First-principles data

According to ωB97M-V//ωB97X-D3(BJ), the gas-phase ion-pair formation e⁻ + Ru(O)H2 → RuH2⁺ (rearranged) + O⁻ + e⁻ (remark: not checked against measurements; unsure, as CCSD(T) disagrees) has a 0 K thermochemical threshold energy of 10.68 eV.

At the PBE0-D3(BJ)//ωB97X-D3(BJ) level, the NiBr⁻ + Br dissociation channel of electron attachment to an isolated NiBr2 molecule (remark: not checked against measurements; a ground state's spin is unsure) shows a 0 K thermochemical threshold energy of 1.84 eV.